compound	space group	system	method	remark	result
Ga2Si2O7	C2/m	on the lattice of Al2Si2O7	HSE06+BSE	-	BSE refractive index at 589 nm 1.860
InGaAl3As5	Imm2	-	GGA-PBEsol	-	electron effective mass m* 0.07 m_0
Ca3SrTa2O9	P63/m	-	r²SCAN	-	crystallographic density Dx 5.355 g/cm3; average nearest-neighbor distance ⟨dNN⟩ 2.059 Å; a 5.678 Å; unit-cell edge length c 15.85 Å; average distance between Ca and its 6 nearest neighbours 2.455 Å
Sc2CdO4	R3m	on the lattice of Sc2ZnO4	LDA	-	calculated Eg (direct) 2.447 eV
PdIn2	I4/mcm	+1.6% biaxial strain in the (100) plane	vdW-DF-cx	-	calculated energy gap 0.00 eV
TiMo7	P4/mmm	-	HISS+SOC	-	cell volume per atom 15.3 Å3/atom
PtAuAl4	P4/mmm	-	rMS-RPBEl	doubtful	electronic DOS in a window of about ±0.4 eV centered on the Fermi energy 0.387 states/eV per atom
LiTiRhPb	F-43m	+1% uniaxial strain along [001], other dimensions held	r²SCAN	-	calculated Eg (direct) 1.508 eV